{"compound": "CaMgPt2Al2(10-10) surface", "space_group": "P-3m1", "system": "15.2 Å thick film", "method": "MS-B86bl", "vacuum work function [eV]": 4.14}
{"compound": "K2FeO6I", "space_group": "Fm-3m", "system": "neutral Fe vacancy, 40-atom cell", "method": "DFT-PBEsol", "remark": "not the ground state; doubtful: the moment doesn't fit the electron count, so bands are partly filled on this k-mesh", "calculated energy of the lowest unoccupied state relative to the highest occupied state [eV]": 0.000}
{"compound": "Sr3Lu4O9", "space_group": "R3", "system": "Lu_Sr^0 defect (site 1 of 3), simulation box of 32 atoms", "method": "r2SCAN+D3(BJ)-ATM", "calculated largest gap near E_F [eV]": 3.451, "calculated energy of the lowest unoccupied state relative to the highest occupied state [eV]": 0.000}
{"compound": "CrSn4Se8", "space_group": "R-3m", "method": "hybrid DFT (HSE06)", "largest local spin magnetic moment μ_spin [μB]": 3.164}
{"compound": "ScCuOS", "space_group": "P4/nmm", "method": "MACE-MPA-0+D3(BJ) (machine-learned potential)", "elastic stiffness coefficient c44 [GPa]": 40.26, "Hill-averaged Poisson ratio": 0.322, "isotropic aggregate V_P [km/s]": 6.144, "shear sound speed (polycrystalline) [km/s]": 3.150, "elastic Debye temperature θ_D [K]": 449.7}
{"compound": "Zr2AuAl3", "space_group": "R-3m", "system": "Al_Au^0 defect, simulation box of 48 atoms", "method": "DFT-PBEsol", "N(E) within ~0.4 eV of E_F [states/eV per atom]": 0.685}
{"compound": "In3AlN2As2", "space_group": "Cm", "system": "(010) surface, 5.5 Å film", "method": "DFT (r2SCAN)", "electron affinity (EA) [eV]": 4.32}
{"compound": "LaIn2BiSe4", "space_group": "P2/m", "system": "S substituting for Se (next to 2 Bi, 3 In and 1 La), 1 in 16", "method": "M06-2X", "remark": "doubtful: the cells may differ in a second way, such as a distortion that only some of them made, so their differences needn't come from the stated change", "calculated largest gap near E_F [eV]": 2.605, "calculated energy of the lowest unoccupied state relative to the highest occupied state [eV]": 2.605}